Simulation summary

amorphous HfO<sub>2</sub> with 6.7 OH/nm², reaction O-H* + HfCp(OMe)3 → O-Hf(OMe)3* + CpH (HfCp(OMe)3 = (cyclopentadienyl)trimethoxohafnium) at a full inhibitor layer of (dimethylamino)trimethylsilane (bound by SiMe3(NMe2) + H* → SiC3H9* + C2H7N; 2.5 per nm²), at a gas pressure of 10 Pa, in a 1.19 nm² simulation cell by transition-state theory on HSE06-D3(BJ)//r2SCAN+rVV10 (remark: not checked against measurements; one patch of a glass that a learned potential made; with estimated vibrations) → log10 of the rate constant from the adsorbed state in s⁻¹ at 250 °C -14.1
TiN(111) slab with NH groups filling all the positions that would continue the N sublattice, tetrakis(tert-butoxo)hafnium adsorbed, at a gas pressure of 10 Pa, in a 1.47 nm² simulation cell by transition-state theory on r2SCAN+rVV10 (remark: not checked against measurements) → log10 of the fractional coverage of physisorbed or chemisorbed intact molecules in equilibrium with the gas at 250 °C, not counting reactions -6.6
amorphous SiO2 with 4.1 OH per nm², reaction O-[C4H12NSi]* + HfCl4 → O-HfCl3* + [C4H12NSi]Cl at a full inhibitor layer of bis(dimethylamino)dimethylsilane (bound by SiMe2(NMe2)2 + H* → SiC4H12N* + C2H7N; 2.1 per nm²), 1.45 nm² cell, gas at 10 Pa by transition-state theory on optB88-vdW//r2SCAN+rVV10 (remark: not checked against measurements; from a constrained structure, not a true saddle; one patch of a glass that a learned potential made; other bonds change too; the slab has a lower form; with estimated vibrations) → log₁₀ of the net reaction rate per surface site (s⁻¹) at 350 °C, side reactions ignored -2.7
Cu(111) (clean surface), reaction Ru(tmm)(CO)3 → Ru(tmm)(CO)2* + CO* (Ru(tmm)(CO)3 = tricarbonyl(trimethylenemethane)ruthenium) at a full inhibitor layer of ethanol (bound by EtOH → C2H5O* + ½ H2; 4.7 per nm²), less one molecule per cell,, at a gas pressure of 10 Pa, in a 1.48 nm² simulation cell by transition-state theory on r2SCAN+rVV10 (remark: not checked against measurements; from a constrained structure, not a true saddle; the inhibitors move aside, over an unknown barrier; the top is only an upper limit; the top may be a constrained point on the way into the layer; with estimated vibrations) → log10 of the pre-exponential factor for the reaction from the adsorbed state in s⁻¹ at 250 °C 12.6
bare Ru(10-10), reaction Hf(NMe2)4 → Hf(NMe2)3* + NMe2* (Hf(NMe2)4 = tetrakis(dimethylamido)hafnium) at a full inhibitor layer of aniline (bound by aniline → C6H6N* + ½ H2; 3.3 per nm²), 0.92 nm² cell, gas at 10 Pa by transition-state theory on optB88-vdW//r2SCAN+rVV10 (remark: not checked against measurements; crowded by its periodic images; its electronic state is in doubt; r2SCAN+rVV10's magnetism here may be an artefact; the inhibitors move aside, over an unknown barrier; the product can fall back, so it assumes a further step that takes 1 s; with estimated vibrations) → log₁₀ of the net reaction rate per surface site (s⁻¹) at 150 °C, side reactions ignored -30.9, log₁₀ of the net reaction rate per surface site (s⁻¹) at 250 °C, side reactions ignored -28.8, log₁₀ of the net reaction rate per surface site (s⁻¹) at 350 °C, side reactions ignored -27.3
amorphous MoO3 with 4.1 OH per nm² (a model of molybdenum's native oxide), reaction O-H* + Ru(PhEt)(Et-chd) → O-Ru(Et-chd)(PhEt·H)* (Ru(PhEt)(Et-chd) = (1-ethyl-1,4-cyclohexadiene)(ethylbenzene)ruthenium), 1.46 nm² cell by r2SCAN+rVV10 (remark: not checked against measurements; one patch of a glass that a learned potential made) → reaction energy from the separated reactants to the adsorbed products -1.43 eV
Ge(100)-(2×1) with two H per dimer, one on each dimer atom, reaction Ge-H* + Ru(EtCp)2 → Ge-Ru(EtCp)* + EtCpH (Ru(EtCp)2 = bis(ethylcyclopentadienyl)ruthenium), in-plane cell area 1.28 nm² by optB88-vdW//r2SCAN+rVV10 (remark: not checked against measurements) → reaction energy from the separated reactants to the adsorbed products 0.32 eV, ΔE<sub>r</sub> for non-interacting reactants going to non-interacting products 1.55 eV, desorption energy E<sub>des</sub> of the gas-phase product 1.23 eV
W(110) (clean surface), reaction AlCl3 → AlCl2* + Cl* at a full inhibitor layer of butanethiol (bound by BuSH → C4H9S* + ½ H2; 6.1 per nm²), less one molecule per cell,, at a gas pressure of 10 Pa, in a 1.48 nm² simulation cell by transition-state theory on rev-vdW-DF2//r2SCAN+rVV10 (remark: not checked against measurements; from a constrained structure, not a true saddle; the inhibitors move aside, over an unknown barrier; the rate leaves out the wait in a deeper state, so may be far too fast; the reference layer relaxed to a lower form; the top may be a constrained point on the way into the layer; with estimated vibrations) → log₁₀ of the net reaction rate per surface site (s⁻¹) at 150 °C, side reactions ignored -7.3, log₁₀ of the net reaction rate per surface site (s⁻¹) at 250 °C, side reactions ignored -5.9, log₁₀ of the net reaction rate per surface site (s⁻¹) at 350 °C, side reactions ignored -4.9
model native oxide of W: a-WO<sub>3</sub>, 4.1 OH nm⁻², (1-ethyl-1,4-cyclohexadiene)(ethylbenzene)ruthenium adsorbed, in-plane cell area 1.46 nm² by transition-state theory on rev-vdW-DF2//r2SCAN+rVV10 (remark: not checked against measurements; an electron probably moves on adsorption; crowded by its periodic images; one patch of a glass that a learned potential made; the adsorbed molecule is an ion) → k<sub>B</sub> T² d ln k<sub>des</sub>/dT for molecular desorption at 250 °C 0.89 eV, common logarithm of k<sub>des</sub> in s⁻¹ for the molecularly adsorbed species leaving intact at 150 °C 7.2, common logarithm of k<sub>des</sub> in s⁻¹ for the molecularly adsorbed species leaving intact at 250 °C 9.3, common logarithm of k<sub>des</sub> in s⁻¹ for the molecularly adsorbed species leaving intact at 350 °C 10.7, common logarithm of k<sub>des</sub> in s⁻¹ for the molecularly adsorbed species leaving intact at 450 °C 11.6
(110)-oriented Mo with a (2×1) superstructure of O in threefold hollows (one O per two surface Mo atoms), reaction MoO2Cl2 → MoOCl2* + O*, in-plane cell area 1.12 nm² by optB88-vdW//r2SCAN+rVV10 (remark: not checked against measurements) → reaction energy from the separated reactants to the adsorbed products -2.28 eV
amorphous Al<sub>2</sub>O<sub>3</sub> with 7.2 OH/nm², reaction acetone → acetone* (bound by its C and its O, with one of the surface's OH pulled off it and onto the C in the product's settled form), in-plane cell area 1.11 nm² by r2SCAN+rVV10 (remark: this method missed its lab check on barriers; a lower path may exist; one patch of a glass that a learned potential made; the slab has a lower form) → transition-state energy referenced to the reactants at infinite separation -0.09 eV